Computed values

SiBr3I on the Si/Ti-terminated C54 TiSi2(131) surface (a < b < c setting) was studied in RPBE//rev-vdW-DF2 (remark: the same calculation in rev-vdW-DF2 missed its lab check on binding energies; an adsorbate has partly split; some starts fell apart, so it may be short-lived), where its Gibbs adsorption energy within the harmonic approximation at 200 °C and 10 Pa equals 0.27 eV, its Gibbs adsorption energy within the harmonic approximation at 300 °C and 10 Pa equals 0.53 eV and its Gibbs adsorption energy within the harmonic approximation at 400 °C and 10 Pa equals 0.78 eV. CoH(PF3)4 on the Co/Si-terminated (110) surface of CoSi2 was studied in r²SCAN+rVV10//rev-vdW-DF2 (remark: the same calculation in rev-vdW-DF2 missed its lab check on binding energies), where its Gibbs adsorption energy within the harmonic approximation at 200 °C and 10 Pa equals 0.73 eV, its Gibbs adsorption energy within the harmonic approximation at 300 °C and 10 Pa equals 1.00 eV and its Gibbs adsorption energy within the harmonic approximation at 400 °C and 10 Pa equals 1.27 eV. Within r²SCAN+rVV10//rev-vdW-DF2, cyclo-CH2CH2CH2CHCH_ads at the Hf/N-terminated HfN(100) surface (remark: the same calculation in rev-vdW-DF2 missed its lab check on binding energies) is found to have a Gibbs adsorption energy within the harmonic approximation at 200 °C and 10 Pa of -0.34 eV, a Gibbs adsorption energy within the harmonic approximation at 300 °C and 10 Pa of -0.06 eV and a Gibbs adsorption energy within the harmonic approximation at 400 °C and 10 Pa of 0.21 eV. Within optB88-vdW//rev-vdW-DF2, Al(CH3CH(CH2)CH3)2(Me-AMD) adsorbed on the Al/Rh-terminated RhAl(110) surface (Me-amd: N,N'-dimethylacetamidinate) (remark: the same calculation in rev-vdW-DF2 missed its lab check on binding energies) is found to have a Gibbs adsorption energy within the harmonic approximation at 300 °C and 10 Pa of -0.04 eV and a Gibbs adsorption energy within the harmonic approximation at 400 °C and 10 Pa of 0.31 eV. Rh(acac)(cod) adsorbed on Rh(211) (acac: acetylacetonate, cod: 1,5-cyclooctadiene) was studied in r²SCAN+rVV10//rev-vdW-DF2 (remark: the same calculation in rev-vdW-DF2 missed its lab check on binding energies; the slab's lower magnetic state isn't used), where its Gibbs adsorption energy within the harmonic approximation at 200 °C and 10 Pa equals -2.86 eV, its Gibbs adsorption energy within the harmonic approximation at 300 °C and 10 Pa equals -2.55 eV and its Gibbs adsorption energy within the harmonic approximation at 400 °C and 10 Pa equals -2.24 eV. Ni(CH2CHCH2)2 on a NiSi(010) surface terminated by both Ni and Si atoms (indexed with b < a < c) was studied in r²SCAN+rVV10//rev-vdW-DF2 (remark: the same calculation in rev-vdW-DF2 missed its lab check on binding energies; some starts fell apart, so it may be short-lived), where its Gibbs adsorption energy within the harmonic approximation at 200 °C and 10 Pa equals -2.53 eV, its Gibbs adsorption energy within the harmonic approximation at 300 °C and 10 Pa equals -2.22 eV and its Gibbs adsorption energy within the harmonic approximation at 400 °C and 10 Pa equals -1.92 eV. Within rev-vdW-DF2, AlCp adsorbed on Al-terminated Ni2Al3(10-11) (remark: this method missed its lab check on binding energies) is found to have a Gibbs adsorption energy within the harmonic approximation at 200 °C and 10 Pa of -0.50 eV, a Gibbs adsorption energy within the harmonic approximation at 300 °C and 10 Pa of -0.27 eV and a Gibbs adsorption energy within the harmonic approximation at 400 °C and 10 Pa of -0.04 eV. Al(CH3)2Cl adsorbed on Al-terminated NiAl(100) was studied in r²SCAN+rVV10//rev-vdW-DF2 (remark: the same calculation in rev-vdW-DF2 missed its lab check on binding energies), where its Gibbs adsorption energy within the harmonic approximation at 200 °C and 10 Pa equals -0.80 eV, its Gibbs adsorption energy within the harmonic approximation at 300 °C and 10 Pa equals -0.52 eV and its Gibbs adsorption energy within the harmonic approximation at 400 °C and 10 Pa equals -0.25 eV. Within optB88-vdW//rev-vdW-DF2, CH3CCH on Al/Cu-terminated η2-CuAl(001) (axis setting b < c < a) (remark: the same calculation in rev-vdW-DF2 missed its lab check on binding energies) is found to have a Gibbs adsorption energy within the harmonic approximation at 200 °C and 10 Pa of -0.79 eV, a Gibbs adsorption energy within the harmonic approximation at 300 °C and 10 Pa of -0.53 eV and a Gibbs adsorption energy within the harmonic approximation at 400 °C and 10 Pa of -0.28 eV. Within RPBE//rev-vdW-DF2, AlH2Cl on Al/Cu-terminated θ-CuAl2(101) (remark: the same calculation in rev-vdW-DF2 missed its lab check on binding energies) is found to have a Gibbs adsorption energy within the harmonic approximation at 200 °C and 10 Pa of 0.23 eV, a Gibbs adsorption energy within the harmonic approximation at 300 °C and 10 Pa of 0.49 eV and a Gibbs adsorption energy within the harmonic approximation at 400 °C and 10 Pa of 0.74 eV. AlH(CH3)F on the Al/Ru-terminated (110) surface of RuAl was studied in r²SCAN+rVV10//rev-vdW-DF2 (remark: the same calculation in rev-vdW-DF2 missed its lab check on binding energies; some starts fell apart, so it may be short-lived; the slab's lower magnetic state isn't used), where its Gibbs adsorption energy within the harmonic approximation at 200 °C and 10 Pa equals -1.81 eV, its Gibbs adsorption energy within the harmonic approximation at 300 °C and 10 Pa equals -1.54 eV and its Gibbs adsorption energy within the harmonic approximation at 400 °C and 10 Pa equals -1.28 eV. the Ti(N(CH3)2)2Cl2 adsorbate on a Ti5Si3(0001) slab with Si/Ti termination was studied in r²SCAN+rVV10//rev-vdW-DF2 (remark: the same calculation in rev-vdW-DF2 missed its lab check on binding energies; run without spin, with rev-vdW-DF2's change with spin added), where its Gibbs adsorption energy within the harmonic approximation at 200 °C and 10 Pa equals -1.97 eV, its Gibbs adsorption energy within the harmonic approximation at 300 °C and 10 Pa equals -1.63 eV and its Gibbs adsorption energy within the harmonic approximation at 400 °C and 10 Pa equals -1.29 eV. Zr(CH3)2Cp2 adsorbed on Si-terminated ZrSi2(021) (axes c < a < b) was studied in optB88-vdW//rev-vdW-DF2 (remark: the same calculation in rev-vdW-DF2 missed its lab check on binding energies), where its Gibbs adsorption energy within the harmonic approximation at 200 °C and 10 Pa equals 0.19 eV, its Gibbs adsorption energy within the harmonic approximation at 300 °C and 10 Pa equals 0.49 eV and its Gibbs adsorption energy within the harmonic approximation at 400 °C and 10 Pa equals 0.78 eV. the Zn(C2H5)(acac) surface species on the (111) facet of Pt (acac: acetylacetonate) was studied in optB88-vdW//rev-vdW-DF2 (remark: the same calculation in rev-vdW-DF2 missed its lab check on binding energies; a bond is so stretched that an adsorbate may be little more than its pieces; a pose with a barely broken bond is lower; some starts fell apart, so it may be short-lived), where its Gibbs adsorption energy within the harmonic approximation at 200 °C and 10 Pa equals -0.91 eV, its Gibbs adsorption energy within the harmonic approximation at 300 °C and 10 Pa equals -0.58 eV and its Gibbs adsorption energy within the harmonic approximation at 400 °C and 10 Pa equals -0.26 eV. Within r²SCAN+rVV10//rev-vdW-DF2, SiF4/HfSi(210) (Si termination, lattice parameters b < c < a) (remark: the same calculation in rev-vdW-DF2 missed its lab check on binding energies) is found to have a Gibbs adsorption energy within the harmonic approximation at 200 °C and 10 Pa of 0.61 eV, a Gibbs adsorption energy within the harmonic approximation at 300 °C and 10 Pa of 0.83 eV and a Gibbs adsorption energy within the harmonic approximation at 400 °C and 10 Pa of 1.04 eV.